GdTlSe₂ [P6₃/mmc] by r2SCAN meta-GGA => ρ_calc 7.25 g/cm3, E_hull (compound itself excluded from the hull) -45 meV per atom, cohesive energy per atom 4.37 eV/atom; vs experiment: GdTlSe2 (monoclinic): density 7.13 g/cm³ (X-ray)
Mg2PtSn2O8 [C2/m], (100) surface by r2SCAN meta-GGA => ionization potential 5.92 eV
SiC [R-3m] by DD-r²SCANH => calculated band gap Eg 2.05 eV; vs experiment: SiC (4H, P63mc): band gap 3.25 eV (298 K)
Ir₉La₄B₂(01-11) slab [P-3m1] by r²SCAN+rVV10 => surface energy per unit area 2.22 J m-2
AlPd₅Te(001) slab [P4/mmm] by r2SCAN meta-GGA (remark: on (001), next to Pd) => r²SCAN barrier height ΔE‡ for dissociating adsorbed H₂S 0.21 eV, TS energy for H₂S bond scission calculated with the r2SCAN meta-GGA -0.17 eV
Al₄Cu₉Sr(11-23) slab [R3c] by r2SCAN meta-GGA => surface energy per unit area 1.42 J m-2
Ti₁₆Ge₅N₁₂ [P-6m2] by r2SCAN meta-GGA => formation enthalpy -1.56 eV/atom
orthorhombic NiGdO₃(112) slab by r2SCAN meta-GGA => surface energy per unit area 1.41 J m-2
MgBe2Te3 [Cc] by r²SCAN+rVV10 => formation enthalpy -0.60 eV/atom
V₃CrZn₄Mg₂₄O₃₂ [Fmmm] by r²SCAN+U => calculated band gap Eg 0.83 eV
W₄Ti(107) slab [I4/mmm] by r2SCAN meta-GGA => surface energy per unit area 3.31 J m-2
Ca₇LiTe₈F₄₈ [R3m] by r²SCAN0 => cell volume per atom 18.3 Å3/atom
TaMn2 [Fd-3m] by r2SCAN meta-GGA => net spin moment 0.00 Bohr magnetons per atom
Hf₄AlN₃ [P6₃/mmc] by r2SCAN meta-GGA => cell volume per atom 13.6 Å3/atom
GaScBa [P-62m] by DFT (PBEsol) => bulk modulus B0 36 GPa
V₇TaAlGd₇O₃₂(010) slab [Fmm2] by r2SCAN meta-GGA => surface energy per unit area 0.64 J m-2